With optB88-vdW//r2SCAN+rVV10, we obtain for bis(tert-butylimido)bis(dimethylamido)molybdenum adsorbed on a full inhibitor layer of trimethoxy(propyl)silane (bound by Si(nPr)(OMe)3 → SiC5H13O2* + CH2O* + ½ H2; 2.0 per nm²) on bare tungsten(110) (simulation cell cross-section 1.48 nm²) (remark: not checked against measurements) a molecular E_ads, negative for exothermic adsorption of -1.17 eV.

With transition-state theory on HSE06-D3(BJ)//r2SCAN+rVV10, we obtain for the reaction C6H6N* + H2O → aniline + OH* at a full inhibitor layer of aniline (bound by aniline + OH* → C6H6N* + H2O; 2.7 per nm²) on amorphous TiO2 with 4.1 OH per 100 Å² of surface (in-plane cell area 1.46 nm², pressure of the gas 10 Pa) (remark: r2SCAN+rVV10 missed its lab check on layers' densities and losses; a lower path may exist; one patch of a glass that a learned potential made) a lg(r_net / s⁻¹) per site, competing pathways excluded, T = 150 °C of 1.9, a lg(r_net / s⁻¹) per site, competing pathways excluded, T = 250 °C of 1.7, a lg(r_net / s⁻¹) per site, competing pathways excluded, T = 350 °C of 1.6 and a lg(r_net / s⁻¹) per site, competing pathways excluded, T = 450 °C of 1.5.

With PBE0-D3(BJ), we obtain for gaseous V(iBu)4 a minimum V-C distance from the central atom to a ligand of 2.011 Å, a r_max(V–C), central atom to ligand of 2.023 Å, an intrinsic atomic orbital charge on the central V of 1.28 e and an atoms-in-molecules (AIM) charge of the central V atom of 1.70 e.

With HSE06 (relaxed in HSE06), we obtain for H interstitial in amorphous In-Ga-O (In:Ga = 1:5) (remark: a learned potential made the glass; probably too shallow; leaves out levels buried in the valence band) a SD over sites of the filled KS level of H, q = -1 of 0.21 eV.

Calculations on an isolated slab with 8 metal-atom layers built from bulk P42/nmc HfO2 in the (100) orientation (reference cell for hkl: 3.6 × 3.6 × 5.2 Å, adsorbate loading per face: 3 NH3 per 37 Å²) with one-shot HSE06 on r2SCAN+rVV10 orbitals and geometries (remark: this method missed its lab check; some molecules are loosely bound and turn easily; sensitive to the arrangement of H; the k-mesh can miss a band edge) yield an ionisation energy I from bulk Ev at the face with higher E_vac of 6.17 eV and a bulk-referenced IP of the surface with the lower vacuum energy of 6.11 eV.

With HSE, we obtain for Y-site C in rhombohedral YOF in R-3m (remark: the host's gap may be too narrow; this method missed its lab check) an ε(+1/-1) − Ev of 4.61 eV, an Ec − ε(+1/-1) of 2.02 eV, an ε(-1/-3) − Ev of 5.33 eV and an Ec − ε(-1/-3) of 1.30 eV.

With HSE06 on r2SCAN geometries, we obtain for an In atom (bonded to 6 O; 3.86 Å from the defect) at interstitial H (charge -1; as a hydroxyl; nearest metals Zn at 2.3 Å, Zn at 2.3 Å, Zn at 2.4 Å, Zn at 2.5 Å and Zn at 2.7 Å) in amorphous In-Zn oxide (In:Zn = 1:3) (remark: such values missed their lab check, which had only other elements; a learned potential made the glass; it may ionize in a larger cell; metals trap two of the electrons, and in HSE06 such forms are almost never as stable as charge +1; includes a lasting rearrangement of the glass) a nuclear quadrupole interaction constant C_Q(¹¹⁵In) of 65 MHz.

Calculations on the gas-phase reaction SiBr3Cl → SiBr2Cl + Br with RPBE//PBE0-D3(BJ) yield an enthalpy change for the reaction at 298 K of 321.1 kJ mol⁻¹.

With B3LYP-D4/C-PCM, we obtain for the fourth transition state in the aqueous cleavage of the Si-O bond of SiF3-OGe(OH)3 (a cluster model of SiGe's oxide) by water (3 further explicit waters, in pure water, associative path; at this point: Si-O breaks) a distance between the central Si and the leaving O of 2.190 Å and an absolute value of the imaginary frequency of 116 cm^-1.

With HSE, we obtain for O-site Se in monoclinic InGaZnO4 in P2/m (Ga and Zn ordered in rows, charge +3, spin 1/2, on the O site with 1 Ga and 3 In at a mean 2.15 Å, about C1 symmetry, nucleus: In with 6 O at 2.15 to 2.27 Å, 3.2 Å from the atom with the most spin) (remark: this charge is never the stable one; the isotropic part lacks core polarization) a ¹¹⁵In hyperfine A-tensor eigenvalue with the smallest absolute value of -49.6 MHz, an A(¹¹⁵In) principal value (second largest in magnitude) of -50.8 MHz and a ¹¹⁵In hyperfine A-tensor eigenvalue with the largest absolute value of -55.1 MHz.

With r2SCAN+rVV10, we obtain for the short-circuited Pd/BaTiO3/Pd heterostructure (tetragonal P4mm film, all layers (001)-oriented) (17 cation planes thick, ending in BaO, fcc Pd strained to fit the film, abrupt single-domain model, at the interface that the polarization points toward) (remark: not checked against measurements) a Ba(film)–Pd(electrode) contacts per unit interface area of 31.8 per nm², a shortest Ba(film)–Pd(electrode) distance of 2.97 Å and an average length of interfacial contacts between Ba atoms of the film and Pd atoms of the electrode of 3.78 Å.

Calculations on vacancy-assisted diffusion of substitutional Y on Ga sites in GaN (path: the lowest for long-range travel within one plane, charge -3) with r²SCAN (remark: a rival form or path lies close; not checked against measurements) yield a ΔP_min, lowest principal value of the transition-state elastic dipole tensor less the orientational average of the ground-state one (P > 0 for expansion) of -4.1 eV, a middle principal value of the elastic dipole difference between the transition state and the orientational average of the ground state, positive for expansion of 7.1 eV and a maximum eigenvalue of the elastic dipole difference P_saddle − ⟨Pgs⟩, with ⟨ ⟩ the average over orientations (positive = expansive) of 11.8 eV.